Calculated properties

When the (100) Au₃CuIn surface (space group Pmmn) (t_film = 8.3 Å) is calculated with MS-B86bl, the calculated band gap is 0.0 eV.

We ran r2SCAN on a neutral Sb vacancy (site 5 of 7) in In3Ga2Al2Sb7 (space group Cm) (42-atom cell) and found that its calculated gap between filled and empty levels is 0.000 eV.

When Pd₃Sn (space group I4/mmm) is calculated with r2SCAN, the density of states within about 0.4 eV of the Fermi level is 0.365 states/eV per atom.

When the (10-11) surface of Sc6TeO12 (space group R-3) (11.8 Å film) is calculated with r2SCAN, the surface energy is 1.6 J/m².

We ran revPBE0 on InGa3TeSe3 (space group P1) and found that its calculated widest gap near the Fermi level is 1.543 eV and its calculated gap between filled and empty levels is 1.543 eV.

When a (100) film of Sr4Sb2N (about 10 Å thick (on the ordered crystal's own axes), with As for the outermost Sb) is calculated with PBEsol, the density of states within about 0.2 eV of the Fermi level is 1.060 states/eV per atom.

When a neutral Ga-on-In antisite (GaIn) (next to 2 As and 2 Sb) in ordered In₀.₄Ga₀.₆As₀.₂Sb₀.₈ (space group Imm2) (supercell size: 30 atoms) is calculated with HSE06, the calculated widest gap near the Fermi level is 0.260 eV and the calculated gap between filled and empty levels is 0.260 eV.

We ran LDA on Pt substituting for Au in CoAuSn6 (space group R-3) (1 in 4) (remark: doubtful: it includes the strain energy of another functional's geometry) and found that its substitution energy is -0.4 eV.